Computed values

DFT-r2SCAN gives HfFeIrSn (F-43m) a net spin moment of 0.00 Bohr magnetons per atom.